Computed values

1. InSb3Se3Te3 in R3m: PBE+D3(BJ) enthalpy of formation -0.22 eV per atom
2. Pb$_{3}$Si$_{4}$Ge$_{7}$ in No. 8: DFT-LDA (remark: doubtful: it includes the strain energy of another functional's geometry) enthalpy of formation 0.19 eV per atom